{"compound": "hexagonal elemental ruthenium (Ru)", "space_group": "P6₃/mmc", "system": "Ti-N pair (Ti on Ru's site and interstitial N), 96-site supercell, 4.29 Å apart, sharing 1 host neighbour, N beside 6 Ru", "method": "r²SCAN", "shortest N-Ru interatomic distance [angstrom]": 1.98}